Simulation summary

crystal  space group  case  functional  remark  result  measured
rock-salt LaSb  Fm-3m  (001) surface, 13.1 Å film  DFT-PBE  doubtful  N(E) within ~0.2 eV of E_F 0.104 states/eV per atom  -
HfTiS4  P2/m  2D sheet, 2 ML  PBE+D3(BJ)  -  energy of cleavage 0.47 J/m2  -
ZnIn2S4 (ZIS)  I-4  Sn dopant on an In site (site 1 of 2), with 10% tin  DFT-r2SCAN  -  computed maximum bandgap in the neighbourhood of the Fermi energy 1.375 eV; computed energy of the lowest unoccupied state relative to the highest occupied state 0.093 eV  undoped ZnIn2S4 (phase not stated): band gap 2.29 eV
RuIrO4  P-421m  neutral Ir monovacancy, 24-atom host supercell, chemical potentials taken from the elemental phases  MACE-MPA-0 (machine-learned potential)  -  ΔE_f 2.46 eV  -
In2CTe  R3m  -  DFT-PBEsol  -  formation enthalpy 0.50 eV atom⁻¹  -
WMoS3Te  P3m1  As dopant on a S site (site 2 of 3), site fraction 1/12  rev-vdW-DF2  -  unit-cell edge length a 3.277 Å; c lattice constant 12.58 Å; mean dopant-site bond length (CN = 3) 2.560 Å; volumetric strain based on volume per atom -0.174 %  -
BiSbTe3  R3m  2D sheet, 2 ML  DFT (LDA)  -  E_vac − E_CBM 4.61 eV  -
CdMgO2  P3m1  neutral Cd monovacancy, 36-atom supercell  DFT-PBE  -  mean outward NN displacement Δr around the defect 0.098 Å; greatest distance moved by any host atom 0.236 Å  -
Hf2ZrTi5N4  Amm2  -  PET-OMat-S (machine-learned potential)  -  G_H 111.7 GPa; VRH Young's modulus 280.0 GPa; frequency of the highest optical mode at Γ in the computed cell 584.8 cm⁻¹; energy relative to the composition-weighted average of Zr3Ti5N4 and Hf3Ti5N4 in their Amm2 forms 0.174 meV per atom  -
Bi4SSe5  C2/m  -  PET-OMat-S+D3(BJ) (machine-learned potential)  -  softest optical mode frequency at q = 0 (negative if unstable) 39.61 cm⁻¹  -
Sn2Se3S  R-3m  -  SevenNet-l3i5 (machine-learned potential)  -  G_H 14.30 GPa; VRH Young's modulus 36.81 GPa; frequency of the highest optical mode at Γ in the computed cell 274.1 cm⁻¹; energy relative to the composition-weighted average of SnS2 and SnSe2 in their Fd-3m forms 5.179 meV per atom; Poisson's ratio (Voigt–Reuss–Hill average) 0.287; longitudinal wave velocity of the polycrystalline aggregate 3.068 km s⁻¹  -
BeZnO2  Pmn21  -  MACE-MPA-0 (machine-learned potential)  -  formation enthalpy -2.13 eV atom⁻¹  -
Sb3GaSe4Te2  Cm  2D sheet, 1 layer thick  r²SCAN+D3(BJ)  -  average nearest-neighbour interatomic distance 2.730 Å; vertical height h between the lowest and highest atoms 6.757 Å; unit-cell edge length a 4.014 Å; unit-cell edge length b 7.160 Å  -
Ga2Al2GeO8  C2/m  (001) slab, 15.2 Å slab  DFT-PBEsol  -  ionization potential 6.77 eV  -
HfZrN2  P-6m2  neutral N monovacancy, 36-atom host supercell, chemical potentials taken from the elemental phases  MACE-MPA-0 (machine-learned potential)  -  ΔE_f 3.13 eV  -
Ni2B (dinickel boride)  I4/mcm  Ga dopant on a B site, with 12.5% gallium  DFT-r2SCAN  -  N(E) within ~0.4 eV of E_F 0.655 states/eV per atom  -
InAlAsSb  P3m1  (11-20) surface, 6.5 Å film  DFT-PBEsol  -  average nearest-neighbour interatomic distance 2.544 Å; distance between the top and bottom atomic planes of the slab 4.882 Å; min. internuclear distance 2.420 Å  -
HfZrCN  R3m  (11-20) surface, 4.9 Å film  DFT-r2SCAN  doubtful: it includes the strain energy of another functional's geometry  γ_surf 3.47 J/m2  -
CoNi3Al4  Im-3m  -  DFT-PBE  -  total magnetic moment per atom 0.11 Bohr magnetons per atom  -
Ta2NbSi6  C222  -  SevenNet-0 (machine-learned potential)  -  bulk modulus B 169 GPa  -
NaAsF6 (sodium hexafluoroarsenate)  -  (001)-oriented film, ~8 Å thick, indexed on the ordered crystal's axes, outermost F replaced by H  DFT-PBEsol  -  ionization potential 8.13 eV  -
TaMoS3Se  P3m1  -  DFT-PBE  -  N(E) within ~0.4 eV of E_F 0.340 states/eV per atom  -
In2GaAs2Sb  P-3m1  neutral As monovacancy, biaxially strained by -0.8% in the (0001) plane (ordered-cell indices), supercell of 24 atoms, chemical potentials of the pure elements  PET-OMat-S (machine-learned potential)  -  ΔE_f 0.06 eV  -
anatase-type zirconium dioxide  I41/amd  (100) slab, 6.0 Å slab  MACE-MPA-0 (machine-learned potential)  -  γ_surf 0.83 J/m2  ZrO2 (monoclinic, P21/c): mean surface energy 3.4 J/m² (surface enthalpy, anhydrous surface, averaged over facets, calorimetry on nanoparticles)